DFT results

Task: estimate the PBEsol result for the band of the symmetric C-H stretch of CH3 bonded to N (2 modes per cell) at the reacting site after the step O-H* + SiMe2(NMe2)2 → O-SiMe2(NMe2)* + HNMe2 on (101) surface of α-cristobalite SiO<sub>2</sub> with 4.9 Q³ silanols/nm² (1.6 nm² cell) (remark: not checked against measurements; the product may have lower forms).
Answer: infrared band strength per cell for out-of-plane polarisation 31 km/mol

Task: estimate the PBE0-D3(BJ)//ωB97X-D3(BJ) result for the gas-phase dissociation AsCl2(SMe) → AsCl2 + SMe (remark: not checked against measurements).
Answer: bond dissociation energy (BDE) at 0 K 2.47 eV

Task: estimate the PBEsol on HSE06 geometries result for a gallium vacancy neighboring gallium-site tin in wurtzite gallium nitride in #186 (charge -1, spin 1/2, about C1 symmetry, nucleus: Ga with 4 N at 1.95 Å, 3.48 Å from the atom with the most spin).
Answer: ⁶⁹Ga nuclear quadrupole coupling eQV_zz/h 2.13 MHz and net spin within the atom's Voronoi cell -0.001 electrons

Task: estimate the HSE06 result for N-site Al in the TiN(111)/o-phase Hf<sub>0.5</sub>Zr<sub>0.5</sub>O<sub>2</sub>/TiN(111) capacitor enriched in O by 5.6 atoms/nm² (in the electrode's outer plane at interface 1, at a site bonded to 6 Ti, 6.3×10¹³ per cm²) (remark: one site in one model; the defect moves or rebonds away from this site; run without spin).
Answer: Bader partial charge of Al 1.61 e

Task: estimate the ωB97M-V//ωB97X-D3(BJ) result for gaseous BCl2(acac) (name: (acetylacetonato)dichloroborane) (remark: not checked against measurements).
Answer: first vertical ionization energy 9.83 eV, adiabatic ionization potential 9.26 eV, EA (vertical) 0.91 eV, adiabatic EA 1.36 eV and anion VDE 1.69 eV

Q: What does HSE06 give for a Si atom (bonded to 3 O at 1.53 to 1.55 Å; 2.5 Å from the defect's centre; 5.2 Å into the amorphous SiO2 from the interface) at an O vacancy (charge +1; spin moment 1 μB; 5.9 Å into the amorphous SiO2 from the interface) in a stack of amorphous SiO<sub>2</sub> capped with amorphous Al<sub>2</sub>O<sub>3</sub> (remark: one small model of the interface)?
A: The IAO partial charge on Si in the ground state is 1.94 e.

Task: estimate the r²SCAN+rVV10 result for the reaction Ta-N + H2O → Ta-OH + H-N of one molecule with one Ta-N bond in amorphous Ta3N5 (at one 2.06 Å bond picked for a low transition state, with the attacked Ta bonded to 6 N, and the leaving N to 3 Ta at angles of 103° and 119° to the bond) (remark: barely checked against measurements; a learned potential made the glass; other bonds change too; probably about 0.2 eV too low, to judge by coupled cluster on molecules; the search is unsure in glasses with a metal; the attacked bond doesn't fully break).
Answer: TS energy (relative to the isolated molecule and bare glass) -0.29 eV

Q: What does HSE06 (partly with r²SCAN force constants) + T-matrix and Boltzmann transport give for an interstitial sodium atom in 4H-silicon carbide in #186 (4H polytype, charge +1, no free-carrier scattering, 1e20 defects/cm³, averaged over directions) (remark: the same calculation in r2SCAN missed its lab check on dopants that give free carriers; the defect's scattering is probably a little low; from a small supercell, whose images affect the defect strongly)?
A: The phononic thermal conductivity k<sub>ph</sub> at 200 K is 592 W/(m·K), the phononic thermal conductivity k<sub>ph</sub> at 400 K is 214 W/(m·K) and the phononic thermal conductivity k<sub>ph</sub> at 600 K is 134 W/(m·K).